Computed values

With DD-RSH-CAM, we obtain for a Pd(Al) center in AlSb a ZPL for capture of a valence-band hole (initial charge state -2) of 1.10 eV, a reorganization energy for hole capture by the q = -2 defect of 0.14 eV, a mean phonon energy ħω for hole capture at q = -2 of 29 meV, a HR factor S, lower limit (h⁺ capture, charge state -2) of 4.9, a classical barrier for nonradiative hole capture in charge state -2 of 1.65 eV and an emission maximum assuming radiative hole capture by a center of charge -2 of 0.96 eV.
With r2SCAN+rVV10 with HSE06 band edges, we obtain for an O(Te) center in ordered Mg₀.₇₅Cd₀.₂₅Te in #215 (chemically ordered alloy) (remark: may be too deep; a charge may not be stable) a ZPL for capture of a valence-band hole (initial charge state -1) of 2.50 eV, a reorganization energy for hole capture by the q = -1 defect of 0.68 eV, a mean phonon energy ħω for hole capture at q = -1 of 24 meV, a classical barrier for nonradiative hole capture in charge state -1 of 1.23 eV and an emission FWHM at 300 K for hole capture in charge state -1 of 0.46 eV.
Calculations on interstitial P in zinc-blende CdTe in F-43m with r2SCAN+rVV10 with HSE06 band edges (remark: a lower state may be missing) yield a ZPL for capture of a valence-band hole (initial charge state 0) of 0.85 eV.
Calculations on a Cr(Al) center in ordered AlSb₀.₅As₀.₅ in #115 (chemically ordered alloy) with r2SCAN+rVV10 with HSE06 band edges (remark: this method missed its lab check on levels) yield a ZPL for capture of a valence-band hole (initial charge state -1) of 1.00 eV, a reorganization energy for hole capture by the q = -1 defect of 0.15 eV, a mean phonon energy ħω for hole capture at q = -1 of 26 meV, a HR factor S, lower limit (h⁺ capture, charge state -1) of 5.8, a classical barrier for nonradiative hole capture in charge state -1 of 1.23 eV and an emission FWHM at 300 K for hole capture in charge state -1 of 0.21 eV.
With r2SCAN with HSE06 band edges, we obtain for a Ge(Se) center in ordered Mg₀.₂₅Zn₀.₇₅Se in #215 (chemically ordered alloy) a ZPL for capture of a valence-band hole (initial charge state -1) of 1.49 eV, a reorganization energy for hole capture by the q = -1 defect of 0.38 eV, a mean phonon energy ħω for hole capture at q = -1 of 23 meV, a HR factor S, lower limit (h⁺ capture, charge state -1) of 16.5, a classical barrier for nonradiative hole capture in charge state -1 of 0.81 eV and an emission FWHM at 300 K for hole capture in charge state -1 of 0.34 eV.
Calculations on a Sc(Zn) center in cubic ZnS with hybrid DFT (HSE06) (remark: this method missed its lab check on levels) yield a ZPL for capture of a valence-band hole (initial charge state 0) of 3.05 eV, a reorganization energy for hole capture by the q = 0 defect of 0.32 eV, a mean phonon energy ħω for hole capture at q = 0 of 37 meV, a HR factor S, lower limit (h⁺ capture, charge state 0) of 8.6, a classical barrier for nonradiative hole capture in charge state 0 of 5.84 eV and an emission maximum assuming radiative hole capture by a center of charge 0 of 2.73 eV.
With r2SCAN with HSE06 band edges, we obtain for an Agᵢ center in zircon-type HfSiO₄ (remark: a lower state may be missing; the carriers may be the host's own) a ZPL for capture of a valence-band hole (initial charge state -1) of 5.02 eV, a reorganization energy for hole capture by the q = -1 defect of 1.87 eV, a mean phonon energy ħω for hole capture at q = -1 of 49 meV, a classical barrier for nonradiative hole capture in charge state -1 of 1.34 eV and an emission FWHM at 300 K for hole capture in charge state -1 of 0.83 eV.
Calculations on a Na(Be) center in wurtzite BeO in #186 with r2SCAN with HSE06 band edges + a polaron self-interaction correction (remark: this method missed its lab check on levels) yield a zero-phonon line energy E_ZPL for capture of an electron by the defect with charge 0 of 7.35 eV, a Franck-Condon shift d_FC for capture of an electron by a center of charge 0 of 1.36 eV, an average phonon energy for electron capture in charge state 0 of 107 meV, a lower limit on the Huang–Rhys factor for electron capture by a center of charge 0 of 12.7, a classical electron capture barrier for charge state 0 of 6.61 eV and a free-to-bound emission linewidth at 300 K (electron capture in charge state 0) of 0.91 eV.
Calculations on a Hf(Al) center in ordered In₀.₂₅Al₀.₇₅P in #215 (chemically ordered alloy) with r2SCAN with HSE06 band edges + a polaron self-interaction correction (remark: this method missed its lab check on levels) yield a ZPL for capture of a valence-band hole (initial charge state 0) of 1.84 eV, a reorganization energy for hole capture by the q = 0 defect of 0.13 eV and an emission FWHM at 300 K for hole capture in charge state 0 of 0.19 eV.
With hybrid DFT (HSE06), we obtain for a K(Zr) center in ordered Hf₀.₅Zr₀.₅O₂ in #4 (chemically ordered alloy) (remark: a charge may not be stable) a zero-phonon line energy E_ZPL for capture of an electron by the defect with charge -2 of 4.22 eV, a Franck-Condon shift d_FC for capture of an electron by a center of charge -2 of 1.63 eV, an average phonon energy for electron capture in charge state -2 of 65 meV, a lower limit on the Huang–Rhys factor for electron capture by a center of charge -2 of 25.3, a classical electron capture barrier for charge state -2 of 1.03 eV and a luminescence band maximum for radiative capture of an electron by the defect with charge -2 of 2.59 eV.
With r2SCAN with HSE06 band edges, we obtain for a Sr(Ga) center in GaP (remark: this method missed its lab check on levels) a zero-phonon line energy E_ZPL for capture of an electron by the defect with charge 0 of 1.45 eV, a Franck-Condon shift d_FC for capture of an electron by a center of charge 0 of 0.33 eV, an average phonon energy for electron capture in charge state 0 of 28 meV, a classical electron capture barrier for charge state 0 of 0.97 eV and a free-to-bound emission linewidth at 300 K (electron capture in charge state 0) of 0.32 eV.
Calculations on a N(O) center in ordered Mg₀.₅Zn₀.₅O in #26 (ordered alloy, 2a site coordinated by 2 Mg and 2 Zn at an average distance of 1.98 Å) with hybrid DFT (HSE06) (remark: not checked against measurements) yield a ZPL for capture of a valence-band hole (initial charge state -1) of 2.35 eV, a reorganization energy for hole capture by the q = -1 defect of 0.85 eV, a mean phonon energy ħω for hole capture at q = -1 of 60 meV, a HR factor S, lower limit (h⁺ capture, charge state -1) of 14.1, a classical barrier for nonradiative hole capture in charge state -1 of 0.67 eV and an emission maximum assuming radiative hole capture by a center of charge -1 of 1.51 eV.
Calculations on a Siᵢ center in Al₇BN₈ in #8 (chemically ordered alloy) with r2SCAN with HSE06 band edges (remark: a lower state may be missing; the guest may have taken a host atom's site; an unsure finite-size correction) yield a zero-phonon line energy E_ZPL for capture of an electron by the defect with charge +4 of 2.56 eV, a Franck-Condon shift d_FC for capture of an electron by a center of charge +4 of 0.94 eV, an average phonon energy for electron capture in charge state +4 of 82 meV, a lower limit on the Huang–Rhys factor for electron capture by a center of charge +4 of 11.5, a classical electron capture barrier for charge state +4 of 0.70 eV and a free-to-bound emission linewidth at 300 K (electron capture in charge state +4) of 0.68 eV.
With r2SCAN+rVV10 with HSE06 band edges, we obtain for a Fe(Mo) center in 2H-MoTe₂ in #194 (remark: this method missed its lab check on levels) a ZPL for capture of a valence-band hole (initial charge state -1) of 0.76 eV, a reorganization energy for hole capture by the q = -1 defect of 0.04 eV and an emission FWHM at 300 K for hole capture in charge state -1 of 0.10 eV.
With r2SCAN+rVV10 with HSE06 band edges, we obtain for a vanadium-on-Cd substitution in cadmoselite (CdSe) (remark: this method missed its lab check on levels) a ZPL for capture of a valence-band hole (initial charge state 0) of 1.43 eV, a reorganization energy for hole capture by the q = 0 defect of 0.29 eV, a mean phonon energy ħω for hole capture at q = 0 of 21 meV, a HR factor S, lower limit (h⁺ capture, charge state 0) of 14.2, a classical barrier for nonradiative hole capture in charge state 0 of 1.10 eV and an emission FWHM at 300 K for hole capture in charge state 0 of 0.30 eV.
Calculations on interstitial W in BiSbTe3 in P2/m (an ordered alloy) with r2SCAN+rVV10 with HSE06 band edges (remark: an unsure finite-size correction; a lower state may be missing; this method missed its lab check on levels) yield a zero-phonon line energy E_ZPL for capture of an electron by the defect with charge +1 of 0.32 eV.
Calculations on Ag on Zr's site in PbZrO3 in Pbam with hybrid DFT (HSE06) yield a zero-phonon line energy E_ZPL for capture of an electron by the defect with charge -2 of 2.94 eV, a Franck-Condon shift d_FC for capture of an electron by a center of charge -2 of 1.36 eV, an average phonon energy for electron capture in charge state -2 of 54 meV, a classical electron capture barrier for charge state -2 of 0.46 eV, a luminescence band maximum for radiative capture of an electron by the defect with charge -2 of 1.58 eV and a free-to-bound emission linewidth at 300 K (electron capture in charge state -2) of 0.72 eV.
With r2SCAN with HSE06 band edges, we obtain for a Sb(Ba) center in rhombohedral TiBaO₃ a zero-phonon line energy E_ZPL for capture of an electron by the defect with charge +3 of 2.94 eV, a Franck-Condon shift d_FC for capture of an electron by a center of charge +3 of 1.04 eV, an average phonon energy for electron capture in charge state +3 of 58 meV, a lower limit on the Huang–Rhys factor for electron capture by a center of charge +3 of 17.9, a classical electron capture barrier for charge state +3 of 0.86 eV and a free-to-bound emission linewidth at 300 K (electron capture in charge state +3) of 0.65 eV.
Calculations on Pd on Ge's site in Ge4Se3S in P-1 (an ordered alloy, on the 2i site with 1 S + 2 Se neighbours at a mean 2.53 Å) with hybrid DFT (HSE06) yield a ZPL for capture of a valence-band hole (initial charge state -2) of 0.85 eV.
Calculations on an I(Sb) center in ordered AlSb₀.₇₅As₀.₂₅ in #215 (chemically ordered alloy) with hybrid DFT (HSE06) (remark: a charge may not be stable) yield a ZPL for capture of a valence-band hole (initial charge state +1) of 1.17 eV, a reorganization energy for hole capture by the q = +1 defect of 0.57 eV, a mean phonon energy ħω for hole capture at q = +1 of 19 meV, a HR factor S, lower limit (h⁺ capture, charge state +1) of 29.5, a classical barrier for nonradiative hole capture in charge state +1 of 0.16 eV and an emission maximum assuming radiative hole capture by a center of charge +1 of 0.60 eV.